formula; space group; case; functional; remark; ⁹¹Zr isotropic hyperfine coupling constant [MHz]
monoclinic ZrO2; P21/c; Cl on O's site next to a vacancy of O, charge -2, spin 1/2, on the O site with 4 Zr at a mean 2.21 Å and the O site with 3 Zr at a mean 2.09 Å, about C1 symmetry, nucleus: Zr with 6 O at 2.10 to 2.30 Å, with the most spin; HSE06; "hardly checked against measurements for such a metal; much of the isotropic part may be the PAW potential's error; the isotropic part is numerically unsure by about 3 MHz; the orbital term is left out, and may be large; the isotropic part lacks core polarization"; 28.1
HfZrO4; Pc; F on O's site, polar orthorhombic phase, Hf and Zr in alternate (001) planes, charge 0, spin 1/2, on the O site with 1 Hf and 2 Zr at a mean 2.11 Å, about C1 symmetry, nucleus: Zr with 7 O at 2.07 to 2.22 Å, 3.33 Å from the atom with the most spin; r2SCAN on HSE06 geometries; "hardly checked against measurements for such a metal; much of the isotropic part may be the PAW potential's error; the isotropic part is numerically unsure by about 3 MHz; the orbital term is left out, and may be large; the isotropic part lacks core polarization; in a test radical the isotropic part was over 25% off the all-electron value"; 20.3